DFT results

MS2 gives Ti4MoWP4 in P4/m a DOS near EF (about ±0.4 eV) of 0.559 states/eV per atom.
rMS-RPBEl predicts that a nanosheet of Nb1 S3 Se1 W1 has a DOS near EF (about ±0.4 eV) of 0.412 states/eV per atom.
rev-vdW-DF2 gives Pt3 S2 Se3 Te1 in Cm a DOS near EF (about ±0.4 eV) of 0.235 states/eV per atom.
GGA-PBEsol predicts that a Ta_{Sc} center (3-fold site) in P3 Sc4 Te1 in P63/mmc (3.12% Ta substitution) has a DOS near EF (about ±0.4 eV) of 0.287 states/eV per atom.
GGA-PBEsol predicts that a neutral Zr-on-Ru antisite in Zr2RuZn3 in R-3m (24-atom cell) has a DOS near EF (about ±0.4 eV) of 0.837 states/eV per atom.
r²SCAN+SOC gives Mo a DOS near EF (about ±0.4 eV) of 0.631 states/eV per atom.
r²SCAN predicts that a neutral Va_{O} center in O6 Ru1 Te1 Tl1 in P312 (simulation box of 27 atoms) has a DOS near EF (about ±0.4 eV) of 0.234 states/eV per atom, a spin polarisation near the Fermi level of -45.70 %, a net magnetic moment of the simulation cell (spin only) of 5.141 Bohr magnetons and a maximum spin magnetic moment on a single atom of 1.500 Bohr magnetons.
HSE gives a neutral Au_{Mg} center in Au3 Mg2 Y3 Zn1 in Cm (simulation box of 27 atoms) a DOS near EF (about ±0.4 eV) of 0.601 states/eV per atom.
rSCAN predicts that a Pt_{Co} center in Co1 Ir1 La1 in Imma (25% Pt substitution) has a DOS near EF (about ±0.4 eV) of 0.908 states/eV per atom.
r²SCAN+D3(BJ) gives a neutral N_{i} center in Ge3 Sc1 in Cmcm (simulation box of 32 atoms) a DOS near EF (about ±0.4 eV) of 0.299 states/eV per atom.
GGA-PBEsol predicts that an As_{Co} center in A15 V3Co (1/8 substitution) (remark: doubtful: the average over energy may be far from the value at the Fermi level itself, and can even change the other way) has a DOS near EF (about ±0.4 eV) of 1.041 states/eV per atom.
MVS gives Mo2 Sn3 Te10 in C2/m a DOS near EF (about ±0.4 eV) of 0.523 states/eV per atom.
r²SCAN+SOC predicts that a neutral Y_{Mg} center in La2 Mg1 O1 Y1 in P4/mmm (simulation box of 40 atoms) has a DOS near EF (about ±0.4 eV) of 0.804 states/eV per atom.
BEEF-vdW gives a neutral Va_{Ag} center (site 1 of 2) in Ag2 Ca1 Se4 Te1 in Imma (simulation box of 32 atoms) a DOS near EF (about ±0.4 eV) of 0.389 states/eV per atom.
AM05 gives Co3 Ge1 Sc1 U1 in P63mc a DOS near EF (about ±0.4 eV) of 1.171 states/eV per atom and a mixing energy relative to U2Co3Ge and Sc2Co3Ge in the P63/mmc structure of 67.75 meV per atom.
HSEsol predicts that a Si_{Ga} center in Ga1 Mg2 O6 Pt1 in R3 (1/4 substitution) has a DOS near EF (about ±0.4 eV) of 0.271 states/eV per atom.
GGA-PBEsol gives Ge2 La1 Pt2 Sc1 in C2/m a DOS near EF (about ±0.4 eV) of 0.443 states/eV per atom.
LDA predicts that a Mg_{In} center in ordered AuIn0.5Al1.5 in P-4m2 (1/4 substitution) has a DOS near EF (about ±0.4 eV) of 0.304 states/eV per atom.
r²SCAN+D3(BJ) gives In1 Sb1 Sn1 in F-43m (remark: doubtful) a DOS near EF (about ±0.4 eV) of 0.347 states/eV per atom.
r²SCAN+D3(BJ) gives Al3 La2 Si1 Zn4 in P-4m2 a DOS near EF (about ±0.4 eV) of 0.270 states/eV per atom.
HSE predicts that a neutral Va_{Si} center (8-fold site) in Ca2 Pt4 Sc1 Si3 in C222 (simulation box of 30 atoms) has a DOS near EF (about ±0.4 eV) of 0.445 states/eV per atom.
r²SCAN+rVV10 predicts that Fe2 Pt9 Sc1 in P4/mmm (remark: not the ground state) has a DOS near EF (about ±0.4 eV) of 0.677 states/eV per atom, a spin polarisation near the Fermi level of -8.69 % and a maximum spin magnetic moment on a single atom of 3.636 Bohr magnetons.
r²SCAN+SOC gives a neutral Al_{Sc} center (8-fold site) in Ag2 Al1 Sc4 Zn1 in R-3m (simulation box of 32 atoms) a DOS near EF (about ±0.4 eV) of 0.748 states/eV per atom.
r²SCAN+D3(BJ) gives Ga1 In2 Se1 Te2 in I4mm a DOS near EF (about ±0.4 eV) of 0.413 states/eV per atom.
r²SCAN+rVV10 gives Ru substituting for Rh in NbRhNi2 in Pmmn (1 in 8) a DOS near EF (about ±0.4 eV) of 0.642 states/eV per atom.
HISS gives a Sb_{Sn} center in Hf1 Pt2 Se8 Sn1 in P-1 (1/4 substitution) a DOS near EF (about ±0.4 eV) of 0.131 states/eV per atom.
r²SCAN gives a Na_{Ca} center in Ca6 N1 S1 Sn2 in Fm-3m (1/18 substitution) a DOS near EF (about ±0.4 eV) of 0.502 states/eV per atom.
r²SCAN predicts that cubic Laves phase PuIr2 has a DOS near EF (about ±0.4 eV) of 1.564 states/eV per atom, a spin polarisation near the Fermi level of 68.80 % and a maximum spin magnetic moment on a single atom of 5.024 Bohr magnetons.
TASK gives a neutral Va_{Pt} center (site 4 of 4) in Ca3 La1 Pt8 in P1 (simulation box of 36 atoms) a DOS near EF (about ±0.4 eV) of 0.515 states/eV per atom.
r²SCAN gives a neutral Va_{Sc} center in Ni1 Pd2 Sc1 in P4/mmm (simulation box of 32 atoms) a DOS near EF (about ±0.4 eV) of 0.725 states/eV per atom, a spin polarisation near the Fermi level of -50.59 %, a net magnetic moment of the simulation cell (spin only) of 4.826 Bohr magnetons and a maximum spin magnetic moment on a single atom of 0.649 Bohr magnetons.
LDA predicts that Y2RuAgC in P4/mmm has a DOS near EF (about ±0.4 eV) of 0.464 states/eV per atom.
GGA-PBEsol predicts that a neutral Ga_{Si} center (site 3 of 3) in Ga1 Pt3 Si4 Sr2 in P-4m2 (simulation box of 30 atoms) has a DOS near EF (about ±0.4 eV) of 0.371 states/eV per atom.